First-principles data

Compound  Space group  Theory  Remark  Result
KY(CO3)2  C2/c, No. 15  r2SCAN with HSE06's edges  -  Schottky barrier for electrons against Al(001) by r2SCAN with HSE06's edges 1.87 eV; Schottky barrier for holes against Al(001) by r2SCAN with HSE06's edges 4.32 eV
P63/mmc Hf(0001) on Fm-3m CaS(100)  -  r2SCAN+rVV10  -  shortest distance across 2.63 Å; interface dipole 2.07 eV
PbSe(100) (Fm-3m) grown on Ga4GeO8(001) (C2/m), lattice match 3  -  r2SCAN+rVV10  -  work of separation 0.621 J/m²; shortest distance across 2.39 Å; interface dipole -0.987 eV
P-3m1 TiS2(0001) on Fm-3m RbBr(100)  -  r2SCAN+rVV10 with HSE06 band edges  -  valence offset (film less substrate) 0.712 eV; conduction offset (film less substrate) -4.03 eV
Ho2O2Se(0001) (P-3m1) grown on AlF3(10-11) (R-3c)  -  r2SCAN+rVV10  -  work of separation 1.29 J/m²; shortest distance across 1.82 Å; interface dipole -3.35 eV
MgGeAs2(110) (I-42d)/Ge(110) (Fd-3m) interface  -  r2SCAN+rVV10 with HSE06 band edges  -  valence offset (film less substrate) -0.890 eV; conduction offset (film less substrate) -0.0483 eV
Pm-3m HoRh(100) on Fm-3m CaO(100), fit 2  -  r2SCAN+rVV10 with HSE06 band edges  this method failed a lab check: a barrier's change between two metals on one substrate; 4f levels left out  electron barrier 1.82 eV; hole barrier 3.49 eV
AlGaAs2(100) (P-4m2) [zincblende (110)] grown on AgAlTe2(101) (I-42d)  -  r2SCAN+rVV10  -  work of separation 0.643 J/m²; shortest distance across 2.46 Å; interface dipole 0.0363 eV
Fe7GaAl4  Cm, No. 8  r²SCAN  -  shear modulus 42 GPa; Young's modulus 114 GPa
CdZnTe2(100) (P-4m2) [zincblende (110)] grown on GeO2(110) (P4_2/mnm)  -  r2SCAN+rVV10  -  work of separation 0.848 J/m²; shortest distance across 2.26 Å; interface dipole -0.952 eV
Ge(111) covered by WGe2  -  r²SCAN  -  interface energy 1.18 J/m²
InAs/In0.5625Al0.4375As0.375Sb0.625 on GaSb(001)  -  HSE06+SOC  -  electron barrier from the first layer into the second 0.907 eV; hole barrier from the first layer into the second -0.305 eV; calculated first layer's gap 0.263 eV; calculated second layer's gap 0.865 eV
SrMg2Bi2(10-11) (P-3m1) grown on BiPO4(10-10) (P3_121)  -  r2SCAN+rVV10  -  shortest distance across 1.91 Å
P-3m1 BaMg2Sb2(10-11) on P-3m1 Sm2O2S(01-11)  -  r2SCAN+rVV10 with HSE06 band edges  4f levels left out  valence offset (film less substrate) 2.21 eV; conduction offset (film less substrate) -0.556 eV
MoSi2(001) (I4/mmm) grown on CaO2(001) (I4/mmm)  -  r2SCAN+rVV10  this method failed a lab check: work of separation  work of separation 4.59 J/m²
a-SiO2/Ni3Lu interface  -  r2SCAN with HSE06 band edges  a learned potential made the glass; doubtful  hole barrier 5.17 eV
Ge(110) (Fd-3m) grown on ScAl3N4(010) (Cm) [wurtzite (11-20)]  -  r2SCAN+rVV10  -  work of separation 1.47 J/m²; shortest distance across 1.92 Å; interface dipole 1.68 eV
NaHoS2(10-14) (R-3m) with an Au(100) (Fm-3m) overlayer, lattice match 2  -  r2SCAN+rVV10 with HSE06 band edges  this method failed a lab check: a barrier's change between two metals on one substrate; 4f levels left out  electron barrier 1.23 eV; hole barrier 1.88 eV
V on Ga2AsSb(110)  -  r²SCAN  -  interface energy 0.568 J/m²
ZrSe2/ZrSeS heterobilayer  -  r2SCAN+rVV10  -  binding energy 13.6 meV/Å²; spacing 3.34 Å; interface dipole 0.000897 eV
BiFeO3(11-20) (R3c)/Sb2S3(100) (Pnma) interface  -  r2SCAN+rVV10 with HSE06 band edges  -  valence offset (film less substrate) -1.20 eV; conduction offset (film less substrate) 0.390 eV
AlGaN (Al fraction 0.5625)–AlN heterointerface grown on AlN(0001)  -  HSE06+SOC  this method failed a lab check: barrier for holes  hole barrier from the first layer into the second 0.361 eV
Sr2Ge(001) (Pnma) with a NbAs(103) (I4_1md) overlayer  -  r2SCAN+rVV10 with HSE06 band edges  this method failed a lab check: a barrier's change between two metals on one substrate  electron barrier 0.495 eV; hole barrier 0.288 eV
AlGaAs (Al fraction 0.75)–Al0.0625Ga0.9375As0.875Sb0.125 heterointerface grown on GaAs(001)  -  HSE06+SOC  -  electron barrier from the first layer into the second -0.189 eV; hole barrier from the first layer into the second -0.622 eV; calculated first layer's gap 1.96 eV; calculated second layer's gap 1.15 eV